Computed values

* akimotoite (MgSiO3) (space group R-3), W substituting for Si, 1 in 8: HLE16 net spin magnetisation per cell 2 Bohr magnetons, largest atomic spin magnetic moment 1.808 Bohr magnetons
* FeHf2Zr (space group Cmc2_1, no. 36): vdW-DF2 D(E) averaged from about 0.4 eV below to about 0.4 eV above EF 1.221 states/eV per atom
* S2Sr (space group C2/c, no. 15): r2SCAN+rVV10 ΔEf -1.72 eV atom⁻¹
* MoRu4Co (space group P-6m2), (11-20) surface, 8.1 Å film: HSE06 net magnetization 0.74 μ_B/atom
* (110)-oriented BNbO4 surface (space group F-43m, no. 216), film thickness 13.4 Å: HSE06 calculated electronic band gap 3.03 eV
* (101)-oriented GaNb4Sb2 surface (space group I4/mcm, no. 140), film thickness 6.7 Å: PBEsol D(E) averaged from about 0.2 eV below to about 0.2 eV above EF 0.902 states/eV per atom
* AlPd3 (space group P4/mbm, no. 127), neutral H interstitial defect (H_i), aluminum-rich, 32 atoms/cell: r²SCAN (remark: doubtful) defect formation enthalpy ΔHf -0.19 eV
* ordered Ga0.5Al0.5Cl2 (space group P2_1/c, no. 14), S-for-Cl substitution (SCl) (site 2 of 4), 1/16 substitution: LDA (remark: doubtful: it includes the strain energy of another functional's geometry) energy of substitution 2.18 eV
* (11-20)-oriented AcBi2KLi2 surface (space group P-3m1, no. 164), film thickness 7.3 Å: PET-OMat-S (machine-learned potential) specific surface energy 0.49 J/m2
* Ca3Pd2Ag7 (space group R-3m): WC D(E) averaged from about 0.4 eV below to about 0.4 eV above EF 0.411 states/eV per atom
* BaFeO3 (space group Pm-3m), Co substituting for Fe, 12.5% Co: PBEsol D(E) averaged from about 0.4 eV below to about 0.4 eV above EF 0.280 states/eV per atom, net spin magnetisation per cell 28.1 Bohr magnetons, largest atomic spin magnetic moment 2.879 Bohr magnetons
* SiSn2Ti3Zr3 (space group P-62m, no. 189), Hf-for-Zr substitution (HfZr), 1/9 substitution: GAM D(E) averaged from about 0.4 eV below to about 0.4 eV above EF 0.600 states/eV per atom